DFT results

BaBi2O4 in C2/m, holes
functional: r2SCAN+SOC
Seebeck coefficient at 600 K (doping 1e+18 per cm³): 752 μV/K
Seebeck coefficient at 600 K (doping 1e+19 per cm³): 554 μV/K
Seebeck coefficient at 600 K (doping 1e+20 per cm³): 356 μV/K
Seebeck coefficient at 600 K (doping 1e+21 per cm³): 160 μV/K

BaCoTeO$_{6}$ in C2, #5, temperature: 600 K
functional: r2SCAN+U
median free path (heat carriers): 11 nm
median speed (heat carriers): 2.7 km/s
median lifetime (heat carriers): 4.8 ps

GeTe$_{2}$ in I-42d, #122, free holes
functional: HSE06+SOC
highest power factor over relaxation time (with a coefficient of at least 100 microvolt per K, 300 K): 3.0 ×10¹⁰ W/(m K² s)
highest power factor over relaxation time (with a coefficient of at least 100 microvolt per K, 600 K): 19 ×10¹⁰ W/(m K² s)

ordered Sc$_{0.25}$Al$_{0.75}$N in Cm, #8
functional: r2SCAN meta-GGA
largest longitudinal e: 1.81 C/m²
largest longitudinal d: 12.1 pC/N
largest shear d: 15.2 pC/N
size of hydrostatic d: 2.7 pC/N
largest longitudinal g: 98.0 mV m/N
largest thickness coupling k2: 11.8 %